Simulation summary

formula; symmetry; system; theory; computed lowest direct bandgap [eV]
B2NP; No. 156; (11-20) biaxial strain, ε = -1.5%; GFN1-xTB (tight binding); 1.149
SnSi7; P-4m2; +2.4% biaxial strain in the (001) plane, other dimensions held; HSE06; 0.956